DD-r²SCAN predicts that Y(C) in cubic diamond (carbon) (N↑ − N↓ equivalent to 0 μB at q = +1 and 1 μB at q = 0) (remark: the spin is unsure; may be a broken-symmetry spin state; such values missed their lab check) has a 0 K emission peak width (FWHM) for capture of a CBM electron by the +1 charge state of 0.27 eV and a full width at half maximum of the emission band at 0 K for hole capture at charge 0 of 0.25 eV.
HISS predicts that Mn(Zr) in monoclinic zirconium(IV) oxide (N↑ − N↓ equivalent to 4 μB at q = +1 and 3 μB at q = 0) (remark: the spin is unsure; such values missed their lab check) has a 0 K emission peak width (FWHM) for capture of a CBM electron by the +1 charge state of 0.55 eV.
HSE06 gives Ir on Ti's site in rutile TiO2 (P42/mnm) (net spin 1 μB at charge 0 and 0 μB at charge -1) (remark: depends on the cell's size; the host also self-traps holes; such values missed their lab check) a full width at half maximum of the emission band at 0 K for hole capture at charge -1 of 0.43 eV.
DD-r²SCAN predicts that a Va(O)-W(Hf) pair in baddeleyite-type hafnium(IV) oxide (O site in a shell of 3 Hf, mean radius 2.08 Å, charge states +3 and +2 with net moments of 1 μB and 2 μB respectively) (remark: the spin is unsure; the pair isn't bound at some charges; such values missed their lab check) has a 0 K emission peak width (FWHM) for capture of a CBM electron by the +3 charge state of 0.55 eV.
HISS gives a H(i)-Ti(Al) pair in w-aluminium nitride (N↑ − N↓ equivalent to 0 μB at q = 0 and 1 μB at q = -1) (remark: such values missed their lab check) a 0 K emission peak width (FWHM) for capture of a CBM electron by the 0 charge state of 0.65 eV and a full width at half maximum of the emission band at 0 K for hole capture at charge -1 of 0.64 eV.
HSE06 gives Pt(Mg) in periclase (magnesium monoxide) (N↑ − N↓ equivalent to 2 μB at q = 0 and 1 μB at q = -1) (remark: such values missed their lab check) a full width at half maximum of the emission band at 0 K for hole capture at charge -1 of 0.69 eV.
HISS predicts that Nb on Ga's site in zinc-blende GaP (F-43m) (net spin 1 μB at charge +1 and 2 μB at charge 0) (remark: such values missed their lab check) has a 0 K emission peak width (FWHM) for capture of a CBM electron by the +1 charge state of 0.16 eV and a full width at half maximum of the emission band at 0 K for hole capture at charge 0 of 0.15 eV.
DD-r²SCAN gives Ti(La) in A-lanthanum sesquioxide (spin-polarized, total moment 1 μB at charge state 0 and 0 μB at charge state -1, not the lowest-energy structure but a metastable one at charge state 0) (remark: the spin is unsure; a lower electronic state was found; one vibration describes it poorly; the host also self-traps holes; such values missed their lab check) a full width at half maximum of the emission band at 0 K for hole capture at charge -1 of 0.38 eV.
HISS predicts that N(O) in zirconium(IV) silicate (ZrSiO4) (I41/amd, #141) (spin-polarized, total moment 2 μB at charge state +3 and 1 μB at charge state +2, not the lowest-energy structure but a metastable one at charge state +2) (remark: one charge is never the lowest (negative U); the same atoms are lower as another defect; such values missed their lab check) has a 0 K emission peak width (FWHM) for capture of a CBM electron by the +3 charge state of 0.64 eV.
DD-r²SCAN predicts that an O(i)-P(Si) pair in β-trisilicon tetranitride (spin-polarized, total moment 1 μB at charge state -2 and 0 μB at charge state -3, not the lowest-energy structure but a metastable one at charge state -2) (remark: it has rearranged away from the named sites; one charge is never the lowest (negative U); such values missed their lab check) has a 0 K emission peak width (FWHM) for capture of a CBM electron by the -2 charge state of 0.75 eV and a full width at half maximum of the emission band at 0 K for hole capture at charge -3 of 0.61 eV.
HSE06 gives a F(i)-Ge(Si) pair in diamond cubic elemental silicon (spin-polarized, total moment 1 μB at charge state 0 and 0 μB at charge state -1, not the lowest-energy structure but a metastable one at charge state -1) (remark: one charge is never the lowest (negative U); it has rearranged away from the named sites; the pair isn't bound at some charges; one charge would lose its carrier to a band; such values missed their lab check) a full width at half maximum of the emission band at 0 K for hole capture at charge -1 of 0.13 eV.
HISS gives Te(O) in bixbyite diindium trioxide (N↑ − N↓ equivalent to 1 μB at q = +5 and 0 μB at q = +4) (remark: one charge is never the lowest (negative U); it has rearranged away from the named sites; an unsure charge correction; such values missed their lab check) a 0 K emission peak width (FWHM) for capture of a CBM electron by the +5 charge state of 0.46 eV.
r2SCAN predicts that a Va(N)-S(N) pair in wurtzite gallium mononitride (N↑ − N↓ equivalent to 1 μB at q = +1 and 0 μB at q = 0) (remark: such values missed their lab check) has a full width at half maximum of the emission band at 0 K for hole capture at charge 0 of 0.38 eV.
DD-r²SCAN gives a F(i)-C(Si) pair in 4H-carborundum (at a hexagonal (h) Si lattice site, total spin moment 1 μB in the 0 charge state and 0 μB in the -1 charge state, a metastable rather than ground state in the -1 charge state) (remark: one charge is never the lowest (negative U); the pair isn't bound at some charges; such values missed their lab check) a full width at half maximum of the emission band at 0 K for hole capture at charge -1 of 0.57 eV.
HISS gives a Va(In)-Al(Zn) pair in indium gallium zinc oxide (InGaZnO4) (P2/m, #10) (cation-ordered structure, In site coordinated by 6 O, average distance 2.19 Å, total magnetic moment 1 μB for q = +1 and 2 μB for q = 0, metastable configuration for q = +1) (remark: the same atoms are lower as another defect; may be a broken-symmetry spin state; one charge is never the lowest (negative U); the spin is unsure; such values missed their lab check) a 0 K emission peak width (FWHM) for capture of a CBM electron by the +1 charge state of 0.53 eV.
DD-r²SCAN predicts that C on O's site next to a vacancy of O in beta-Ga2O3 (C2/m) (on the O site with 3 Ga neighbours at a mean 1.91 Å and the O site with 4 Ga neighbours at a mean 2.01 Å, net spin 1 μB at charge +1 and 0 μB at charge 0, in a metastable form at charge +1) (remark: one charge is never the lowest (negative U); such values missed their lab check) has a 0 K emission peak width (FWHM) for capture of a CBM electron by the +1 charge state of 0.57 eV.